Q: What does SevenNet-0+D3(BJ) (machine-learned potential) give for a neutral vacancy on the iodine sublattice (V_I) (site 1 of 2) in orthorhombic Sb₂SSeI₂ (space group Pmn2₁) (vs. pure elements, 24 atoms/cell)?
A: The formation energy is 1.51 eV.

Q: What does r2SCAN+D3(BJ) give for a 2D form of hexagonal InGaTe₂ (space group P6₃mc) (3 ML) (remark: doubtful)?
A: The ionization potential is 4.87 eV.

Task: estimate the DFT (LDA) result for WMoO6 (space group P4cc) (remark: doubtful).
Answer: hole mass (harmonic mean over directions) 1.750 m_e

Task: estimate the DFT-PBE result for the (101̄0) surface plane of B8 MgTe (thickness t = 18.3 Å).
Answer: mean distance to the nearest neighbour 2.953 Å, distance between the film's outermost nuclei 17.23 Å and shortest distance between two atoms 2.905 Å